Computed values

| Compound | Symmetry | System | Functional | Result |
|---|---|---|---|---|
| monoclinic TiTaGe2Si2 | C2, monoclinic | - | PET-OMat-S (machine-learned potential) | energy of formation -0.40 eV/atom |
| orthorhombic As2O3 | Fdd2, orthorhombic | 2D sheet, 1-layer-thick film | PBE+D2 | electron affinity 2.17 eV |
| trigonal Ga2AlAs3 | P3m1, trigonal | (11-20) facet, t_film = 6.0 Å | r2SCAN+D3(BJ) | computed smallest direct gap 0.815 eV |
| Ga6As3PSb2 | P1 | - | HSE06@PBE | computed band gap 0.96 eV |
| trigonal CoCu2 | P-3m1, trigonal | - | PBEsol | net moment 0.52 μB/atom |
| WSiC2 | P63mc | Bi substituting for Si, 25% Bi | PBE | lattice constant a 3.168 Å; lattice constant c 11.98 Å; mean distance from the doped site to its 4 nearest neighbours 2.523 Å; change in volume per atom 10.38 % |
| Ni2TlS2 | I4/mmm | (101) surface, 10.7 Å film | PBEsol | surface energy 0.50 J/m2 |
| TlCuZrN2 | P-4m2 | - | PBEsol | lattice constant a 3.799 Å; lattice constant c 6.104 Å |